We ran LDA on polar orthorhombic (Pca21) Hf0.5Zr0.5O2 with Sn on 6.25% of the cation sites ((001) film at -2% biaxial strain, one quasi-random Hf15Zr15Sn2O64 cell, uniform polarization reversal with the polar and spacer layers swapping roles) (remark: not checked against measurements) and found that its ferroelectric switching barrier is 57.1 meV per formula unit, its energy offset of the reversed-polarization state from the starting state, without dopant migration is 0.1 meV per formula unit and its spontaneous polarization Ps (half the switched charge along c) is 61.1 μC/cm2.